Simulation summary

## 6H-silicon carbide [P6$_{3}$mc], starting from P63mc structure 1
WC results
energy relative to the P3m1 phase: -0.23 meV/atom